Formula  Case  Theory  Remark  Result
initially bare Mo(100), then modified (added N: 15.2 per nm²)  recoil ejection of MoN from the surface, kick along the outward normal to the group MoN as a whole with ligands that it shared with its neighbours, which has 8 Mo-Mo, 3 Mo-N and 2 N-Mo bonds to the surface and whose Mo lies 1.07 Å below the highest atom, 0.79 nm² cell at 0 K  r²SCAN+rVV10 on r²SCAN geometries  the same calculation in r2SCAN missed its lab check on differences between elements' cohesive energies  unrelaxed removal energy of neutral MoN (all atoms fixed) 10.68 eV
fluorinated monoclinic HfO2(-111), with 18.3 F per nm², then modified (O replaced by 2 F: 2.3 per nm²)  recoil ejection of HfF from the surface, kick along the outward normal to the group HfF as a whole, which has 4 Hf-F and 1 Hf-O bonds to the surface and whose Hf lies 2.01 Å below the highest atom, 1.31 nm² cell at 0 K  RPBE on r²SCAN geometries  not checked against measurements  unrelaxed removal energy of neutral HfF (all atoms fixed) 18.38 eV
H/Si(111) (initially one H atop each surface Si) with 5.2 × 10¹⁴ cm⁻² of added HCl  recoil ejection of H from the surface, H knocked outward at 0° to the surface normal, starting 2.27 Å below the highest atom, 1 H-Si bond to the substrate, 1.15 nm² supercell at 0 K  r²SCAN+rVV10 on r²SCAN geometries  the same calculation in r2SCAN missed its lab check on differences between elements' cohesive energies  frozen-geometry removal energy E_rem of neutral H 3.71 eV
initially clean Al(111) with 7.3 O atoms added per nm²  recoil ejection of Al from the surface, outward normal kick, Al site with 8 Al-Al and 2 Al-O bonds to the surface, 0.70 Å down from the uppermost atom, 0.83 nm² surface cell at 0 K  DFT-r2SCAN  this method missed its lab check on differences between elements' cohesive energies  frozen-geometry removal energy E_rem of neutral Al 6.33 eV
HCl-modified (3.4 nm⁻²) reconstructed a-Si3N4 surface with NH2 and NH  recoil ejection of NH3 from the surface, NH3 launched as a whole along the outward normal, its N having 1 bond to surface Si and lying 2.00 Å below the outermost atom, 1.16 nm² surface cell, T = 0 K  RPBE on r²SCAN geometries  not checked against measurements; a learned potential made the glass  unrelaxed removal energy of neutral NH3 (all atoms fixed) 2.72 eV
Cu(110) without adsorbates  recoil ejection of Cu from the surface, θ_kick = 50° (outward normal = 0°), random open azimuth, outermost Cu held to the surface by 7 Cu-Cu bonds, 0.72 nm² lateral cell, 0 K  PBEsol on r²SCAN geometries  the same calculation in r2SCAN missed its lab check on differences between elements' cohesive energies  frozen-geometry removal energy E_rem of neutral Cu 4.43 eV
restructured form of amorphous InGaZnO4 with OH, subsequently with OH swapped for Br at 0.9/nm²  recoil ejection of Br from the surface, Br knocked outward at 0° to the surface normal, no atom higher, 1 Br-In bond to the substrate, 1.16 nm² supercell at 0 K  RPBE on r²SCAN geometries  not checked against measurements; a learned potential made the glass  frozen-geometry removal energy E_rem of neutral Br 3.29 eV
Si0.5Ge0.5(100)-(2×1), with one H on each dimer atom, then modified (added O: 3.3 per nm²)  recoil ejection of O from the surface, kick along the outward normal to the O atom, which has 2 O-Si bonds to the surface and lies 1.36 Å below the highest atom, 1.22 nm² cell at 0 K  DFT-r2SCAN  not checked against measurements  frozen-geometry removal energy E_rem of neutral O 8.61 eV
initially bare cubic TaN(100), then modified (N replaced by O: 5.2 per nm²)  recoil ejection of N from the surface, N sitting 2.38 Å below the top atom, 4-fold coordinated to substrate Ta, kicked straight out along the normal, lateral cell area 0.77 nm², 0 K  DFT-r2SCAN  not checked against measurements; r2SCAN probably overstates the slab's magnetism  frozen-geometry removal energy E_rem of neutral N 8.66 eV
monolayer of MoS2, then modified (S replaced by F: 2.9 per nm²)  recoil ejection of MoF from the surface, kick along the outward normal to the group MoF as a whole with ligands that it shared with its neighbours, which has 5 Mo-S and 1 F-Mo bonds to the surface and whose Mo lies 1.53 Å below the highest atom, 1.40 nm² cell at 0 K  HSE06 on r²SCAN geometries  not checked against measurements  unrelaxed removal energy of neutral MoF (all atoms fixed) 10.78 eV
initially clean W(110) with 4.7 O atoms added per nm²  recoil ejection of W from the surface, outward normal kick, W site with 10 W-W and 2 W-O bonds to the surface, 1.15 Å down from the uppermost atom, 0.85 nm² surface cell at 0 K  r²SCAN+rVV10 on r²SCAN geometries  the same calculation in r2SCAN missed its lab check on differences between elements' cohesive energies; the free atom's calculated spin isn't the real one's  frozen-geometry removal energy E_rem of neutral W 11.39 eV
(101) surface of α-cristobalite (SiO2) with 4.9 Cl nm⁻²  recoil ejection of Si from the surface, Si sitting 3.37 Å below the top atom, 4-fold coordinated to substrate O, kicked straight out along the normal, lateral cell area 1.63 nm², 0 K  r²SCAN+rVV10 on r²SCAN geometries  not checked against measurements  frozen-geometry removal energy E_rem of neutral Si 21.63 eV
fluorinated α-Al2O3(0001) with 5.1 singly coordinated and 5.1 bridging F per nm²  recoil ejection of AlF2 from the surface, whole-group outward normal kick of AlF2 (shared ligands counted), surface bonds 2 Al-O + 2 F-Al, Al depth 1.61 Å below the highest atom, 1.37 nm² cell at 0 K  PBEsol on r²SCAN geometries  not checked against measurements  unrelaxed removal energy of neutral AlF2 (all atoms fixed) 10.41 eV